DFT results

[one-shot HSE06 on r2SCAN+rVV10 orbitals and geometries] slab model of the monoclinic Hf0.5Zr0.5O2 (001) surface (P21/c, free-standing, 6 cation layers), Hf and Zr planes in alternation, 2×1 cell, bare slab, 2 Sm substituted for Hf and 1 O vacancy per 53 Å² cell, dopants in the surface cation layer of the pre-doping lower-vacuum-level face (remark: not checked against measurements): ΔE_sol for host + bixbyite Sm2O3 → Sm-doped host + monoclinic HfO2 = -0.266 eV per Sm